Calculated properties

When a Zr atom (bonded to 7 O at 2.00 to 2.48 Å; 3.0 Å into the amorphous ZrO2 from the electrode's outer plane) in a stack of ZrO₂ (amorphous) contacted on both sides by TiN(001) is calculated with r2SCAN ΔSCF (remark: atoms' shifts narrowly missed their lab check; one small model of the interface; the stack has a lower, rebuilt form; a final state screened by an electron from the metal, up to 1 eV under the poorly screened one; the oxide's binding energies are probably too high), the Zr 3d binding energy relative to gas-phase ZrF₄ (solid referenced to the Fermi level, gas to the vacuum level) is -8.71 eV.